Computed values

Task: estimate the SevenNet-l3i5 (machine-learned potential) result for Ti3Pt2PdGa2Al in Amm2.
Answer: shear modulus (Hill average) 27.97 GPa, Young's modulus (Hill average) 78.10 GPa, Poisson's ratio (Hill average) 0.396, longitudinal speed of sound in a polycrystal 4.157 km/s, transverse speed of sound in a polycrystal 1.724 km/s and elastic Debye temperature 231.3 K